DFT results

Formula	Symmetry	Case	Functional	Result
La2PdCoSi4	Amm2	-	PBE	E_f -0.7 eV/atom
HfNF	P-1	-	HSE06@PBE	calculated band gap 4.2 eV
TaW2Mo3C6	P3m1	-	MACE-MPA-0 (machine-learned potential)	E_f -0.1 eV/atom
Fe2CoNi	P3m1	-	MACE-MPA-0 (machine-learned potential)	C44 40.96 GPa; Voigt-Reuss-Hill Poisson ratio ν_VRH 0.362; longitudinal wave velocity of the polycrystalline aggregate 5.245 km/s; transverse wave speed c_T in a polycrystalline solid 2.438 km/s; Debye temperature Θ_D from the average sound velocity 360.9 K
FePtPdNi	P2/m	ε_[100] = +4.5%, uniaxial	PET-OMat-S (machine-learned potential)	volume 13 A^3/atom
ordered Mg0.125Zn0.875O	Pm	(010) in-plane biaxial strain of +1.6%	PBE	calculated minimum vertical band gap 0.889 eV
MoSn2	P6_222	(0001) in-plane biaxial strain of -1.6%	HSE06	calculated band gap 0.7 eV
In2STe2	-	2D sheet	PBE+D3(BJ)	N(E) within ~0.2 eV of E_F 0.298 states/eV per atom